- a free-standing (010) film of 6 cation layers cut from polar orthorhombic (Pca21) ZrO2, polar axis c, 2×1 cell, bare, doped with 2 Y for Zr and 1 O vacancy per 54 Å² cell, dopants in the second cation layer: one-shot HSE06 on r2SCAN+rVV10 orbitals and geometries (remark: not checked against measurements; the doped film is only metastable) dopant formation energy with bixbyite Y$_2$O$_3$ as source and monoclinic ZrO$_2$ as sink -0.002 eV per Y